Simulation summary

Ca3NbSn2O9 (P-3m1) / r²SCAN / formation enthalpy -2.5 eV/atom
CdZnSeTe (I2_12_12_1), under 8 GPa / PBE0-1/3 / atomic volume 25 Å³/atom